Calculated properties

formula	symmetry	theory	remark	mixing enthalpy (reference states: Pt and Ru, both in space group Fm-3m) [meV/atom]
Ru3Pt	Pm-3m	DFT (r2SCAN)	doubtful	-18.68